Task: estimate the HISS result for a neutral S interstitial (Sᵢ) in HgZnSTe in I2₁2₁2₁ (supercell of 32 atoms).
Answer: calculated largest spacing between adjacent energy levels near the Fermi level 1.643 eV and calculated ε(lowest unoccupied) − ε(highest occupied) 1.643 eV

Task: estimate the hybrid DFT (HSE06) result for CdHg₄SeTe₄(100) surface in Imm2 (d_slab = 9.1 Å).
Answer: IP 5.48 eV

Task: estimate the AM05 result for an Au substitutional on Pt (Au_{Pt}) in strontium magnesium platinum silicide SrMg₂PtSi in I4mm (1 of 5 replaced) (remark: doubtful: it includes the strain energy of another functional's geometry).
Answer: energy of substitution 0.31 eV

Task: estimate the rVV10 result for a Cr substitutional on Cu (Cr_{Cu}) in copper gold fluoride CuAuF₅ in C2/c (1 of 4 replaced) (remark: doubtful: differences from other cells or methods may come from unequal k-meshes, smearings or other settings).
Answer: max. atomic spin moment ms 2.385 μ_B

Q: What does hybrid DFT (HSE06) give for TbRu2P2 in I4/mmm?
A: The net magnetic moment μ is 1.23 μ_B/atom.

Task: estimate the PET-MAD-S 1.6 (machine-learned potential) result for a neutral Te vacancy (V_{Te}) (next to 2 Mo and 1 W) in tungsten titanium molybdenum telluride W₂TiMoTe₈ in Pmm2 (24-site supercell, all Δμ = 0 relative to the elemental phases) (remark: doubtful: it includes the strain energy of another functional's geometry).
Answer: formation enthalpy 2.88 eV

Q: What does vdW-DF-cx give for a neutral Al vacancy (V_{Al}) in magnesium tantalum aluminum boride Mg₂TaAlB₈ in P6/mmm (48-site supercell, all Δμ = 0 relative to the elemental phases) (remark: doubtful: it includes the strain energy of another functional's geometry)?
A: The formation enthalpy is 2.41 eV.

Task: estimate the DFT-PBEsol result for a Mo substitutional on I (Mo_{I}) (site 1 of 2) in RbAuI₄O₁₂ in C2 (1 of 8 replaced).
Answer: net spin magnetic moment per cell 1 μ_B and max. atomic spin moment ms 0.369 μ_B